Computed values

PbSe2 in I4/mcm, Lu substituting for Pb, 1 in 8 by DFT-HSE06 => calculated widest band gap in the vicinity of the Fermi level 0.529 eV, calculated energy gap between occupied and unoccupied states 0.000 eV
ordered Li₂MnBr₃.₇₅Cl₀.₂₅ in Imm2, no. 44 by PBEsol+DMFT => largest persistent d-electron local moment in the paramagnet 4.872 Bohr magnetons, max. d-shell μ_inst 4.885 Bohr magnetons